DFT-r2SCAN predicts that Zr$_{2}$Hf$_{5}$N$_{2}$ (C2/m) has a volume per atom of 18.2 Å³/atom.
DFT-PBEsol predicts that the neutral hydrogen interstitial in MnCu$_{2}$GeS$_{4}$ (Pmn2$_{1}$) (32 atoms per supercell, pure elements as reference) has a defect formation energy of 0.53 eV.
PET-OMat-S+D3(BJ) (machine-learned potential) predicts that Au2ZnSiSe4 (Pmn21) has a bulk elastic modulus of 39 GPa.
PET-OMat-S (machine-learned potential) predicts that Al$_{3}$Sc$_{5}$(100) surface (I4/mmm) (film thickness 10.9 Å) has a surface energy γ of 1.12 J m-2.
DFT-PBEsol predicts that a (100) slab of CaScTaIr2 (slab thickness of about 9 Å) has a work function φ of 3.55 eV.
DFT (LDA) predicts that the (100) surface of In2GaTe3 (I4/mmm) (6.4 Å film) (remark: doubtful: it includes the strain energy of another functional's geometry) has a surface energy γ of 0.54 J m-2.
DFT-PBEsol gives Pd$_{3}$Rh$_{3}$Sc$_{5}$Y (Imm2) an isotropic aggregate V$_{P}$ of 4.904 km s⁻¹, a polycrystalline shear wave velocity of 2.222 km s⁻¹ and a θ$_{D}$ from elastic constants of 288.1 K.
DFT-HSE06 predicts that ZnCd$_{2}$SSe$_{2}$(11$\bar{2}$0) surface (P3m1) (film thickness 6.2 Å) has an ionization potential of 6.33 eV.
r2SCAN+rVV10 gives the neutral oxygen interstitial in Bi$_{3}$Ga$_{3}$Sc$_{10}$ (P$\bar{6}$2m) (32 atoms per supercell, pure elements as reference) a defect formation energy of -6.11 eV.
DFT (LDA) predicts that a neutral Al vacancy (14-fold site) in VNi2Al3 (P4/mmm) (24-atom cell, from the pure elements) (remark: doubtful: it includes the strain energy of another functional's geometry) has a defect formation energy of 3.25 eV.
DFT-PBEsol predicts that Li substituting for Al in zinc-blende AlAs (F-43m) (1 in 16) has a ΔE$_{sub}$ of 1.99 eV.
HSE06+D3(BJ) predicts that a neutral native tin interstitial in SnZrS$_{4}$ (C2/m) (supercell of 36 atoms) has a theoretical largest energy gap near the Fermi level of 0.347 eV and a theoretical E$_{LUMO}$ − E$_{HOMO}$ of 0.000 eV.